Relaxed structures from a DFT study of the reaction Al(N(CH3)2)3* → Al(N(CH3)2)2* + N(CH3)2* on Al-terminated θ-CuAl2(001) precovered with 2.2 hfac per nm²

They can include metastable forms and reference structures, such as a clean host or a free molecule. Learned potentials proposed many of the starting structures, and made any amorphous part.

A slab (Al80C20Cu30F24H4O8), relaxed in rev-vdW-DF2 with the first 60 atoms held:
166
Lattice="13.5152 0 0 0 13.5152 0 0 0 27.5" pbc="T T F"
Al 2.275 0.068 6
Al 5.474 0.428 6
Al 13.447 2.275 6
Al 3.131 2.635 6
Al 7.681 2.771 6
Al 10.88 3.131 6
Al 5.338 4.978 6
Al 8.537 5.338 6
Al 13.087 5.474 6
Al 2.771 5.834 6
Al 10.744 7.681 6
Al 0.428 8.041 6
Al 4.978 8.177 6
Al 8.177 8.537 6
Al 2.635 10.384 6
Al 5.834 10.744 6
Al 10.384 10.88 6
Al 0.068 11.24 6
Al 8.041 13.087 6
Al 11.24 13.447 6
Cu 0 0 7.218
Cu 9.461 1.352 7.218
Cu 5.406 2.703 7.218
Cu 1.352 4.055 7.218
Cu 10.812 5.406 7.218
Cu 6.758 6.758 7.218
Cu 2.703 8.109 7.218
Cu 12.164 9.461 7.218
Cu 8.109 10.812 7.218
Cu 4.055 12.164 7.218
Al 3.987 0.924 8.435
Al 7.186 1.284 8.435
Al 11.736 1.419 8.435
Al 1.419 1.779 8.435
Al 9.393 3.627 8.435
Al 12.591 3.987 8.435
Al 3.627 4.122 8.435
Al 6.826 4.482 8.435
Al 1.284 6.33 8.435
Al 4.482 6.69 8.435
Al 9.033 6.826 8.435
Al 12.232 7.186 8.435
Al 6.69 9.033 8.435
Al 9.889 9.393 8.435
Al 0.924 9.529 8.435
Al 4.122 9.889 8.435
Al 12.096 11.736 8.435
Al 1.779 12.096 8.435
Al 6.33 12.232 8.435
Al 9.529 12.591 8.435
Cu 0 0 9.653
Cu 9.461 1.352 9.653
Cu 5.406 2.703 9.653
Cu 1.352 4.055 9.653
Cu 10.812 5.406 9.653
Cu 6.758 6.758 9.653
Cu 2.703 8.109 9.653
Cu 12.164 9.461 9.653
Cu 8.109 10.812 9.653
Cu 4.055 12.164 9.653
Al 5.545 0.405 10.734
Al 10.985 3.099 10.704
Al 10.693 7.733 10.75
Al 4.987 8.243 10.744
Al 0.105 11.246 10.736
Al 3.142 2.586 10.847
Al 5.336 4.973 10.847
Al 13.142 5.562 10.842
Al 2.776 5.829 10.771
Al 5.844 10.774 10.829
Al 11.242 13.368 10.817
Al 2.281 0.024 10.909
Al 0.034 2.239 10.863
Al 7.689 2.758 10.936
Al 8.525 5.321 10.876
Al 0.445 8.098 10.868
Al 8.154 8.582 10.858
Al 2.621 10.377 10.908
Al 10.374 10.864 10.938
Al 8.113 13.079 10.881
Cu 0.038 0.003 12.133
Cu 9.493 1.347 12.129
Cu 5.461 2.648 12.121
Cu 10.83 5.512 12.134
Cu 2.65 8.086 12.051
Cu 12.22 9.536 12.059
Cu 1.416 4.014 12.174
Cu 6.799 6.796 12.155
Cu 8.18 10.824 12.22
Cu 4.046 12.111 12.173
Al 11.762 1.504 13.002
Al 9.505 3.659 13.039
Al 12.536 3.988 12.96
Al 6.393 12.467 12.99
Al 4.036 0.927 13.071
Al 4.527 6.916 13.076
Al 9.122 7.107 13.06
Al 12.256 7.348 13.052
Al 6.416 9.177 13.065
Al 3.841 4.214 13.174
Al 6.649 4.623 13.254
Al 12.614 11.599 13.268
Al 1.957 6.074 13.387
Al 3.823 9.839 13.419
Al 1.83 12.151 13.406
Al 9.608 12.692 13.36
Al 7.353 1.369 13.511
Al 1.043 1.955 13.476
Al 0.948 9.326 13.467
Al 10.106 9.499 13.45
O 2.569 1.206 14.241
O 8.061 3.973 14.255
O 11.099 11.907 14.336
O 0.046 7.815 14.367
O 5.331 4.495 14.606
O 2.394 9.481 14.827
O 8.691 13.01 14.894
O 0.054 1.97 14.999
C 0.905 6.813 15.02
C 2.289 13.48 15.016
C 7.754 2.774 15.093
F 12.475 5.393 15.13
C 10.626 10.717 15.093
F 4.663 0.178 15.178
F 10.133 2.739 15.291
F 12.979 10.434 15.559
C 5.5 3.718 15.72
F 6.27 11.587 15.732
C 2.563 8.558 15.833
C 8.579 12.01 15.789
C 1.133 0.054 15.935
C 0.181 1.003 15.922
C 6.559 2.931 15.95
C 0.031 5.897 15.863
C 1.917 7.387 15.933
C 9.406 10.957 15.893
C 3.514 13.299 15.891
C 8.953 2.711 16.029
F 3.176 3.484 16.063
C 11.703 10.31 16.093
F 0.724 4.84 16.32
F 3.686 12.029 16.267
F 11.429 0.507 16.379
F 4.669 9.483 16.399
F 11.548 9.025 16.475
H 9.175 10.186 16.63
C 7.29 12.015 16.564
C 4.352 3.848 16.678
H 1.107 12.812 16.722
F 8.967 1.628 16.804
F 9.033 3.799 16.839
H 2.186 6.76 16.784
C 12.579 0.994 16.938
H 6.562 2.339 16.867
F 12.979 6.514 16.921
C 3.518 8.976 16.925
F 3.542 0.545 17.003
F 6.93 13.246 16.993
F 4.181 5.138 17.071
F 11.735 11.062 17.215
F 12.303 2.242 17.383
F 7.293 11.188 17.624
F 3.865 7.951 17.73
F 2.979 9.941 17.713
F 4.489 3.094 17.778
F 12.855 0.221 18.01
